Calculated properties

amorphous InGaZnO$_{4}$, Zn atom (neighbours O at 1.94, 2.04 and 2.10 Å; H at 1.66 Å; nearest metal Ga at 3.00 Å; 1.59 Å from the defect) at an O vacancy holding one H (charge -1; as H on metal; the missing O was bonded to 2 In and 2 Zn; nearest metals Zn at 1.6 Å, Zn at 2.2 Å, In at 2.3 Å, In at 2.6 Å and Zn at 3.1 Å) / HSE06 ΔSCF on r2SCAN geometries (remark: not checked against measurements; a learned potential made the glass; it may ionize in a larger cell; metals trap two of the electrons, and in HSE06 such forms are almost never as stable as charge +1; includes a lasting rearrangement of the glass; without the cell's charged background, about 0.2 eV higher per unit of positive charge) / zinc 2p core-level binding energy minus its mean value in the film without defects: 0.53 eV
(benzene)(1,3-cyclohexadiene)ruthenium adsorbed on hydroxylated α-Al2O3(0001), with 15.3 bridging OH per nm², adsorbed as the whole molecule, 0.73 per square nanometre / r2SCAN+rVV10 / minimum non-bonding separation of adsorbate Ru from surface H: 3.06 Å / largest change in d(Ru–C) from the free to the adsorbed molecule: 0.054 Å / largest change in C–C bond distance upon adsorption: -0.013 Å
amorphous SiO2 with 4.1 Si-CH3 per nm², butanethiol adsorbed, 1.45 nm² cell, gas at 10 Pa / transition-state theory on HSE06-D3(BJ)//r2SCAN+rVV10 (remark: not checked against measurements; one patch of a glass that a learned potential made; the slab may have a lower form) / log10 of the equilibrium fractional coverage of the molecular (non-dissociated) precursor state at 250 °C, ignoring its reactions: -6.6
cyclo[CH(SiI$_{2}$)CHCHCHCH] ring on Si-terminated MoSi$_{2}$(112) (tetragonal phase) / r2SCAN+rVV10//rev-vdW-DF2 (remark: the same calculation in rev-vdW-DF2 missed its lab check; the surface itself rearranges) / formation energy with HI(g), SiH$_{4}$(g), CH$_{4}$(g) and H$_{2}$(g) as reference species: 2.51 eV
diamond cubic silicon (Fd$\bar{3}$m), complex formed by an interstitial H atom and an interstitial Fe atom ($\mathrm{H_{i}}$–$\mathrm{Fe_{i}}$), charge +2, spin 3/2, about Cs symmetry, nucleus: Si with 4 Si at 2.34 to 2.36 Å, 4.54 Å from the atom with the most spin / r2SCAN on HSE06 geometries (remark: the isotropic part lacks core polarization) / isotropic part of the ²⁹Si hyperfine tensor: -3.32 MHz / axial spin-dipolar term b of the ²⁹Si A-tensor (A∥ = a$_{iso}$ + 2b): -0.73 MHz
CuAu-ordered GaAlAs2 (P-4m2), Zn on Al's site, an ordered alloy / r²SCAN / QTAIM charge of the Zn atom with the defect in the -1 charge state: 0.59 e
electron-impact ion-pair formation from gas-phase CBr$_{2}$I giving CBr$_{2}$⁺ and I⁻ / PBE0-D3(BJ)//ωB97X-D3(BJ) (remark: not checked against measurements) / thermochemical threshold at 0 K: 7.60 eV
beta-gallia, vacancy on the Ga sublattice (VGa), gallium site having 4 oxygen neighbours, mean distance 1.84 Å, excess of spin-up over spin-down worth 1 μB at charge 0 and 2 μB at charge -1, charge 0 relaxed to a metastable form / HISS (remark: one charge is never the lowest (negative U); may be a broken-symmetry spin state; the host also self-traps holes; such barriers missed their lab check, and real ones can be far lower) / Marcus barrier height for hole trapping at the defect with charge -1: 0.01 eV
first transition state in the aqueous cleavage of the Si-O bond of Si(OH)3-OPO(OH)2 (a cluster model of phosphosilicate glass) by HF with H3O⁺, 3 further explicit waters, etchant at 1 mol/L, its parts already together, associative path; at this point: Si-F forms and 2 H transfers / B3LYP-D4/C-PCM / Si(central)–O(leaving) bond length: 1.656 Å / imaginary frequency (absolute value): 199 cm^-1 / interatomic distance r(Si-F) for the developing bond: 2.251 Å / ∠(forming bond, bond to LG): 81 deg
gaseous Mo(iPrCp)⁻, septet, anion of: (isopropylcyclopentadienyl)molybdenum / B2GP-PLYP-D3(BJ)//ωB97X-D3(BJ) (remark: the singlet is spin-contaminated, so the true gap may differ much) / electronic energy of the singlet relative to the septet: 0.43 eV
a-InZnO (In:Zn = 1:5), Zn atom (neighbours O at 1.92, 1.97, 1.99 and 2.02 Å; nearest metal Zn at 2.71 Å; 2.52 Å from the defect) at interstitial H (charge +1; as a hydroxyl; nearest metals Zn at 2.4 Å, Zn at 2.4 Å, Zn at 2.4 Å, Zn at 2.5 Å and Zn at 2.5 Å) / LAK ΔSCF on r2SCAN geometries (remark: not checked against measurements; a learned potential made the glass; without the cell's charged background, about 0.2 eV higher per unit of positive charge) / zinc 2p core-level binding energy minus its mean value in the film without defects: 0.02 eV
antipolar orthorhombic (Pbca) Hf0.5Zr0.5O2 with Ca on 6.25% of the cation sites and W on 6.25% of the cation sites, stress-free, one quasi-random Hf14Zr14Ca2W2O64 cell / GGA-PBEsol (remark: not checked against measurements) / relative energy (polar Pca2_1 phase = 0): -12.5 meV per formula unit
the reaction RhCl(PF3)* → RhCl* + PF3* on Rh(111) precovered with 4.0 CO per nm², 1.01 nm² cell / rev-vdW-DF2 (remark: this method missed its lab check on clean surfaces' barriers) / activation energy from the adsorbed reactant: 0.49 eV / E$_{a}$,rev (from separately adsorbed products): 0.56 eV / ΔE$_{TS}$ relative to the clean surface (gas-phase reference for both): 0.23 eV
Mo(321) with adsorbed MoOCl$_{2}$ / r2SCAN+rVV10//rev-vdW-DF2 (remark: the same calculation in rev-vdW-DF2 missed its lab check; some starts fell apart, so it may be short-lived) / adsorption energy, with more negative values meaning stronger binding: -6.58 eV / formation energy w.r.t. Mo(s) + HCl(g) + H$_{2}$O(g) + H$_{2}$(g): -5.62 eV
the gas-phase ion-pair formation e⁻ + HfF2(OH)2 → HfF2(OH)⁺ + OH⁻ + e⁻ / PBE0-D3(BJ)//ωB97X-D3(BJ) (remark: not checked against measurements) / thermochemical threshold at 0 K: 11.44 eV
OH-covered Cu$_{2}$O(100) (5.6 bridging OH per nm²), a model for native Cu oxide, aniline adsorbed, 1.43 nm² supercell, gas pressure 10 Pa / transition-state theory on rev-vdW-DF2//r2SCAN+rVV10 (remark: not checked against measurements) / log10 of the equilibrium fractional coverage of the molecular (non-dissociated) precursor state at 250 °C, ignoring its reactions: -6.7
bare Ru(0001), reaction Ru(dmbd)(CO)3 → Ru(dmbd)(CO)2* + CO* (Ru(dmbd)(CO)3 = tricarbonyl(2,3-dimethylbutadiene)ruthenium) at a full inhibitor layer of aniline (bound by aniline → C6H6N* + ½ H2; 1.9 per nm²), less one molecule per cell,, 1.57 nm² cell, gas at 10 Pa / transition-state theory on rev-vdW-DF2//r2SCAN+rVV10 (remark: not checked against measurements; an upper limit; with estimated vibrations) / log10 of net reaction events per site per second at 150 °C, disregarding competing reactions: 4.2 / log10 of net reaction events per site per second at 250 °C, disregarding competing reactions: 4.1 / log10 of net reaction events per site per second at 350 °C, disregarding competing reactions: 4.1
m-HfO$_{2}$ ($\bar{1}$11) slab in vacuum (P21/c, 2 cation layers), exchange of one O for 2 F on both faces, 4 per face per 44 Å² cell / r2SCAN+rVV10 (remark: not checked against measurements; it may have no barrier to the lower form; only metastable) / cation sublattice layer spacing L1–L2 (L1 at the surface, both faces averaged): 3.402 Å
vacant O site near the junction of SiO$_{2}$ with the (111) surface of Si, depth 2.2 Å in a-SiO$_{2}$ from interface 2, site with 2 Si bonds, Fermi level at the Si valence-band maximum, referenced to O$_{2}$ molecules / r²SCAN (remark: one site in one model; probably a metastable form; not checked against measurements) / defect formation energy in charge state +2: 6.43 eV / defect formation energy in charge state +1: 6.86 eV
monoclinic zirconium oxide, Ge–vacancy pair moving on the Zr sublattice, path: the lowest for long-range travel along one line, charge -4 / GGA-PBEsol (remark: not checked against measurements) / migration barrier: 2.39 eV
gas-phase dissociation InMeBr2 → InBr2 + CH3 / B2GP-PLYP-D3(BJ)//ωB97X-D3(BJ) (remark: not checked against measurements) / BDE at 0 K: 2.52 eV
gas-phase dissociative ionization e⁻ + NEt2 → NEt⁺ (rearranged) + C2H5 + 2 e⁻, parent molecule: diethylaminyl radical / ωB97M-V//ωB97X-D3(BJ) (remark: not checked against measurements) / thermochemical threshold at 0 K: 10.02 eV
atomic Si adsorbed on Si-terminated CoSi2(111) precovered with 16.1 Si per nm², 1.12 nm² surface supercell / rev-vdW-DF2 / q$_{ads}$ (Bader): 0.25 e / work-function difference between the surface with and without the adsorbate: -0.31 eV / highest harmonic wavenumber of the adsorbate: 244 cm^-1
Au(001)/P4mm-BaTiO$_{3}$(001)/Au(001) junction in short circuit, 16 cation planes thick, ending in TiO2 below and BaO above, fcc Au strained to fit the film, abrupt single-domain model, polarized toward the top interface / RPBE on r2SCAN+rVV10 geometries (remark: the same calculation in HSE06 missed its lab check; sensitive to the k-mesh; a band edge is near the Fermi level in r2SCAN+rVV10, so carriers may spill into the film) / n-type Schottky barrier with polarisation pointing away from the interface: 0.14 eV / electron Schottky barrier height with polarization pointing toward the interface: 0.25 eV / Φ$_{p}$ (P pointing away from the interface): 1.78 eV / p-type Schottky barrier with polarisation pointing towards the interface: 1.67 eV
gaseous RuCl3Br⁻, quartet, anion of: bromotrichlororuthenium / r2SCAN-D4//ωB97X-D3(BJ) / electronic energy of the sextet state with respect to the quartet state: 0.12 eV / E$_{el}$(doublet) − E$_{el}$(quartet): 0.57 eV
fcc iridium (Fm$\bar{3}$m), complex formed by the vacancy and a Ta substitutional (VIr–TaIr), lowest-energy state along the hop path / RPBE (remark: a rival form or path lies close; the same calculation in PBEsol missed its lab check) / minimum principal component of the elastic dipole tensor (positive = expansive): -7.6 eV / P$_{2}$, elastic dipole tensor eigenvalue with P$_{1}$ ≤ P$_{2}$ ≤ P$_{3}$ (positive for expansion): -4.2 eV / elastic dipole tensor, max. principal value (> 0 for expansion): -3.8 eV
amorphous In-Ga-Zn-O (In:Ga:Zn = 2:1:2), H atom (neighbours Ga at 1.68 Å (which has 4 O), Zn at 1.88 Å (3 O), In at 2.42 Å (5 O); nearest O at 2.77 and 2.79 Å) at an O vacancy holding one H (charge -1; as H on metal; the missing O was bonded to 1 In, 1 Ga and 1 Zn; nearest metals Ga at 1.9 Å, Zn at 1.9 Å, In at 2.2 Å, In at 3.5 Å and Ga at 3.5 Å) / HSE06 on r2SCAN geometries (remark: such values missed their lab check, which had only other elements; a learned potential made the glass; it may ionize in a larger cell; metals trap two of the electrons, and in HSE06 such forms are almost never as stable as charge +1) / C_Q (e²qQ/h) of ²H: 0.059 MHz / EFG tensor asymmetry: 0.46
bare Cu(111) surface, inhibitor layer of diethyl sulfide (bound by Et2S → C4H9S* + ½ H2), 1.48 nm² surface unit cell / RPBE//r2SCAN+rVV10 (remark: r2SCAN+rVV10 missed its lab check on layers' densities and losses) / reaction energy per newly adsorbed molecule as the surface density rises from 0 to 0.7 molecules/nm²: 1.20 eV / reaction energy per newly adsorbed molecule as the surface density rises from 0.7 to 1.3 molecules/nm²: 1.08 eV / reaction energy per newly adsorbed molecule as the surface density rises from 1.3 to 2 molecules/nm²: 1.52 eV
interfacial O in the Ir(111)/N-TaN(0001) coincidence interface (N-terminated TaN, WC structure type), minimum-energy site, areal solute density 1/1.02 nm⁻², commensurate 16:13 surface cells, θ = 13.9°, ε(TaN) = 2.7%, 2.7% / r²SCAN (remark: an idealized interface, with no sites tried inside the TaN) / distance from the O solute to the nearest Ir atom: 1.96 Å / distance from the O solute to the nearest N atom: 2.44 Å / Bader charge on the O solute atom: -0.85 e / atomic volume of the O solute (Voronoi): 14.0 Å³
gas-phase dissociation MoOCl(NEt2)⁺ → MoO(NEt2)⁺ (rearranged) + Cl / ωB97M-V//ωB97X-D3(BJ) (remark: not checked against measurements) / dissociation energy at 0 K: 3.77 eV
free pair of neutral phosphorus and vanadium atoms, lowest-energy electronic state found / scalar-relativistic r2SCAN / ε$_{HOMO}$(R = 0.15 Å): -7.82 eV / ε$_{HOMO}$(R = 0.2 Å): -6.51 eV / ε$_{HOMO}$(R = 0.25 Å): -5.37 eV / ε$_{HOMO}$(R = 0.3 Å): -4.50 eV / ε$_{HOMO}$(R = 0.35 Å): -3.68 eV / ε$_{HOMO}$(R = 0.4 Å): -4.22 eV
a-Si$_{3}$N$_{4}$ with 4.3 NH$_{2}$/nm² and 4.3 NH/nm², reaction N-H* + Ru(tmm)(CO)3 → N-Ru(CO)3(tmm·H)* (Ru(tmm)(CO)3 = tricarbonyl(trimethylenemethane)ruthenium) at a full inhibitor layer of acetylacetone (enol) (bound by Hacac + NH2* → C5H7O2* + NH3; 3.4 per nm²), 1.16 nm² supercell, gas pressure 10 Pa / transition-state theory on ωB97M-V//r2SCAN+rVV10 (remark: not checked against measurements; from a constrained structure, not a true saddle; its edge-sharing tetrahedra may be unusually reactive; one patch of a glass that a learned potential made; the slab has a lower form; with estimated vibrations) / common logarithm of the forward reaction rate coefficient (per second, from the adsorbed state) at 250 °C: -24.8